HSE12s predicts that CaPd2Au4 (I4/mmm, no. 139) has a DOS within ~0.4 eV of EF of 0.245 states/eV per atom. PBEsol gives Zn(Ni) (site 5 of 6) in Ni15Sn4Sb (P4/mmm, no. 123) (with 3.33% zinc) (remark: doubtful: the average over energy may be far from the value at the Fermi level itself, and can even change the other way) a DOS within ~0.4 eV of EF of 0.627 states/eV per atom. HSE06 predicts that Ga(Al) (8-fold site) in TiIr2RhAl4 (R-3m, no. 166) (sublattice concentration 1/16) (remark: not the ground state; doubtful: the cells may be in different spin or electronic states, so their differences needn't come from the stated change) has a DOS within ~0.4 eV of EF of 0.228 states/eV per atom, a spin polarisation near the Fermi level of 32.64 %, a M_tot per cell of 6.601 μ_B and a largest on-site spin moment of 1.286 μ_B. PBEsol predicts that Pb(Al) in L12 TiAl3 (sublattice concentration 1/24) has a DOS within ~0.4 eV of EF of 0.586 states/eV per atom.